| Compound | Space group | Case | Theory | Remark | Result |
|---|---|---|---|---|---|
| K2PtSb2 | Cmcm | (100) surface, 13.8 Å film | r2SCAN | - | γ<sub>surf</sub> 0.19 J/m² |
| Ru<sub>6</sub>YP<sub>4</sub> | No. 187 | neutral phosphorus on the ruthenium site (11-fold site), 33-atom cell | HSE06 | - | DOS within ~0.4 eV of E<sub>F</sub> 0.253 states/eV per atom |
| HgAuS | No. 12 | - | r2SCAN | - | lattice constant a 6.461 angstrom; lattice parameter b 7.012 angstrom; lattice parameter c 7.309 angstrom; theoretical density 9.529 g/cm³; mean distance to the closest neighbouring atom 2.363 angstrom; conventional unit cell angle β 115.3 degrees |
| ordered Ti2Mo0.5W0.5Cr3 | I4/mmm | - | HSE06 | doubtful: a missing or small moment may come from starting with too little spin, or none | formation energy 0.63 eV atom⁻¹ |